interface between WIr3 and diamond(100) / r²SCAN / interfacial energy: 4.49 J/m^2
Ba3V2O8(0001)/trigonal La2O3(0001) heterointerface / r2SCAN+rVV10 with HSE06 band edges / VBO (Ba3V2O8 − La2O3): -0.93 eV / CBO (Ba3V2O8 − La2O3): -0.86 eV
Er3Si5 on Si(001), with segregated Ge / r2SCAN with HSE06 band edges (remark: this method failed its lab check; 4f levels left out) / E_c − E_F at the interface: 0.18 eV / E_F − E_v at the interface: 0.93 eV
Cmce Ga(001) on Cmcm ZrGe2(010) / r2SCAN+rVV10 / work of separation W_sep: 2.24 J/m^2 / minimum atom–atom distance between film and substrate: 2.80 angstrom / contact potential difference Φ(Ga) − Φ(ZrGe2): 0.55 eV
Co(0001) on KBr(001) (rock salt structure) / r2SCAN+rVV10 (remark: this method failed a lab check: a work of adhesion's change between two substrates) / work of separation W_sep: 0.46 J/m^2 / W_ad (capped at 2γ_metal): 0.46 J/m^2 / equilibrium contact angle: 145 deg
GaSb/In0.75Al0.25As heterostructure, strained to InAs (001) / HSE06 with spin–orbit coupling / CBO (In0.75Al0.25As − GaSb): -0.594 eV / VBO (GaSb − In0.75Al0.25As): 0.657 eV / calculated bandgap of GaSb: 0.610 eV / calculated bandgap of In0.75Al0.25As: 0.674 eV
a-Zn0.6Ti0.4O1.4–GaN interface / r2SCAN with hybrid band edges (remark: a learned potential made the glass; this method failed a lab check: barrier for electrons) / electron injection barrier: 0.697 eV
interface between WGe2 and 6H-SiC(000-1) / r²SCAN / interfacial energy: 2.10 J/m^2
amorphous Ca2Ta2O7 on 4H-SiC / dielectric-dependent PBE0 (remark: a learned potential made the glass) / calculated insulator band gap: 6.343 eV
Pt3Zn on AlN(0001) / r2SCAN with HSE06 band edges (remark: this method failed its lab check) / E_c − E_F at the interface: 3.27 eV / E_F − E_v at the interface: 2.34 eV
a-HfO2–crystalline Ti3ZrC4 interface / r2SCAN with HSE06 band edges (remark: a learned potential made the glass; doubtful) / E_F − E_v at the interface: 3.353 eV
BaSrTi2O6(100) [perovskite (110)]/Sc2Te3(001) junction / r2SCAN+rVV10 / work of separation W_sep: 1.20 J/m^2 / minimum atom–atom distance between film and substrate: 1.89 angstrom / interfacial dipole energy: -0.52 eV